Computed values

compound  space group  case  functional  substitution energy E_sub [eV]
LiFeP  P4/nmm  Sb substituting for P, 1 in 8  GGA-PBEsol  1.80
α-quartz O2Si  -  point defect Ga_{Si}, 1 out of 9  GGA-PBE  5.61
Al6MoTi  C2/m  point defect Zn_{Al} (next to 8 Al, 3 Mo and 1 Ti), 1 out of 18  PET-OMAD-S (machine-learned potential)  0.05
BiCa2NbO6  Amm2  point defect W_{Nb}, 1 out of 4  GGA-PBE  2.95
CCr3N3Ta  P3m1  point defect P_{C}, 1 out of 4  LDA  0.56
C2SiZr  P3m1  point defect B_{C} (site 2 of 6), 1 out of 24  GGA-PBEsol  1.27
AlGa2P3  P3m1  point defect Si_{Ga} (site 1 of 2), 1 out of 8  SevenNet-0 (machine-learned potential)  0.59
GeSb2Se2Te2  R3m  point defect Bi_{Sb} (site 2 of 2), 1 out of 8  rev-vdW-DF2  -0.23